Calculated properties

With PBEsol, we obtain for Cd2MgBeS2Se2 in Pm a static dielectric constant of 9.0.
Calculations on ZnGa4P4S in R3m (+1% biaxial strain in the (11-20) plane) with r²SCAN yield a static dielectric constant of 11.1.
Calculations on NaCuAl2Se4 in I-4 with PBEsol yield a static dielectric constant of 8.7.
Calculations on Na2HgSe2 in I4/mmm (-1.6% (001) biaxial strain) with r²SCAN yield a static dielectric constant of 6.9.
With PBEsol, we obtain for Cu2ZnSiS4 in Pmn21 (uniaxially strained by +2.25% along [001]) (remark: doubtful) a static dielectric constant of 9.8.
With r²SCAN, we obtain for Be3Zn3S5Se in P3m1 a static dielectric constant of 8.2.
With r²SCAN, we obtain for Cu3TaS2Te2 in Cmm2 (uniaxially strained by -3% along [010]) a static dielectric constant of 7.7.
Calculations on NaGaO2 in R-3m (+2% (0001) biaxial strain) with PBEsol yield a static dielectric constant of 12.1.
With PBEsol, we obtain for CsRbCu4V2S8 in Pm (remark: doubtful) a static dielectric constant of 9.0.
With r2SCAN+D3(BJ)-ATM, we obtain for Sr2GeO4 in I4/mmm (+2% biaxial strain in the (001) plane) a static dielectric constant of 19.9.
Calculations on CaPb4S5 in I4/m with r²SCAN yield a static dielectric constant of 88.3.
With r²SCAN, we obtain for Na2Au2Ba2TeSe3 in P1 a static dielectric constant of 10.7.
With r2SCAN+D3(BJ)-ATM, we obtain for Sc2MgSe4 in R3m a static dielectric constant of 17.8.
With r²SCAN, we obtain for RbK2TlBr4 in P2/m a static dielectric constant of 7.6.
With PBEsol, we obtain for LiZrPdGa in F-43m (remark: doubtful) a static dielectric constant of 27.2.
Calculations on MgZn4Se5 in R3m with PBEsol yield a static dielectric constant of 9.7.
Calculations on SrCaMo2O8 in I-4 with PBEsol yield a static dielectric constant of 11.3.
With PBEsol, we obtain for KNaZnS2 in C2/c a static dielectric constant of 11.4.
With r²SCAN, we obtain for geikielite (MgTiO3) in R-3 (+3% biaxial strain in the (11-20) plane) a static dielectric constant of 19.9. In experiments on unstrained MgTiO3 (R-3), the static permittivity is 17 (ceramic, at 1 MHz).
With PBEsol, we obtain for ScWN3 in Pmc21 a static dielectric constant of 32.5.
With r²SCAN, we obtain for MgZnSnO4 in Imma a static dielectric constant of 9.4.
Calculations on RbMg4P2As in P4/mmm with PBEsol yield a static dielectric constant of 15.6.
Calculations on half-Heusler TiIrAs with PBEsol (remark: doubtful) yield a static dielectric constant of 26.2.
Calculations on CsCdTlCl6 in P312 (-1.5% (0001) biaxial strain) with r²SCAN yield a static dielectric constant of 6.8.
Calculations on Ca4AsSeSCl in I-4m2 with PBEsol (remark: doubtful) yield a static dielectric constant of 13.2.
Calculations on BaNbSbO6 in Cm with PBEsol yield a static dielectric constant of 14.0.
Calculations on NaTlCdS2 in C2/m with PBEsol (remark: doubtful) yield a static dielectric constant of 16.1.
Calculations on LiInSSe in I212121 (uniaxially strained by -1.5% along [100]) with r²SCAN yield a static dielectric constant of 8.0.
Calculations on ScInAlN3 in P-3m1 with PBEsol yield a static dielectric constant of 33.5.
With PBEsol, we obtain for RbKLi2Se2 in P4mm a static dielectric constant of 8.6.
Calculations on InGa3P4 in R3m with PBEsol (remark: doubtful) yield a static dielectric constant of 13.2.
Calculations on Zn3Se2Te in Imm2 ((001) in-plane biaxial strain of +3%, no out-of-plane cell relaxation) with r²SCAN yield a static dielectric constant of 11.0.